Calculated properties

Within rev-vdW-DF2, the band of the antisymmetric Si-C stretch of CH3 bonded to Si (mixed with the rock of CH3 bonded to Si; one mode per cell) at the reacting site before the step O-SiMe3* + MgCp2 → O-Mg(C5H5)* + Si(C5H5)Me3 (earlier: SiMe3(NMe2) binds at O-H and loses NMe2 as HNMe2) on α-cristobalite SiO2(101) surface with 4.9 single silanol groups per nm² (1.6 nm² per periodic cell) (remark: such values missed their lab check in r2SCAN+rVV10; less sure, as it couples to atoms that were held) is found to have a harmonic wavenumber of 678 1/cm.